1. HfZr5N5 in C2/m, neutral N vacancy, N-rich: r²SCANh formation energy 3.74 eV
2. Al2GeSe in I-42d, No. 122, neutral Al monovacancy, aluminum-rich environment: DFT (r2SCAN) formation energy 2.41 eV